When LiCaYN2 (space group P3m1) is calculated with r²SCAN, the electronic permittivity is 6.31. When tetragonal Be2SiSe4 (space group I-4, No. 82) is calculated with r²SCAN, the electronic permittivity is 6.17, the lowest optical vibration at Γ is 117 cm⁻¹, the highest vibration at Γ, with the longitudinal shift is 558 cm⁻¹ and the polar coupling factor 1/ε∞ − 1/ε0 is 0.0431. We ran r²SCAN on B2O3 (space group C2) and found that its electronic permittivity is 2.22. We ran r²SCAN on hexagonal NaSnAs (space group P63mc, No. 186) and found that its electronic permittivity is 10.18.